Simulation summary

In3NSb2 (P3m1) | DFT-r2SCAN | N(E) within ~0.2 eV of E$_{F}$: 0.205 states/eV per atom
WVO$_{4}$ (I$\bar{4}$m2, tetragonal) | PW91 | N(E) within ~0.2 eV of E$_{F}$: 0.493 states/eV per atom | spin polarisation in the vicinity of the Fermi level: 77.07 % | maximum atom-resolved spin moment: 1.942 μ_B
PbGe (P6$_{3}$mc, hexagonal) | DFT-PBEsol | N(E) within ~0.2 eV of E$_{F}$: 0.164 states/eV per atom | G$_{VRH}$: 19.35 GPa | VRH-averaged elastic modulus E: 50.33 GPa | elastic modulus C$_{11}$: 68.87 GPa | elastic modulus C$_{12}$: 29.28 GPa | elastic modulus C$_{13}$: 26.44 GPa
ZrPt$_{3}$Si$_{3}$Ge (Pm, monoclinic), -1% biaxial strain in the (001) plane | LAK | N(E) within ~0.2 eV of E$_{F}$: 0.428 states/eV per atom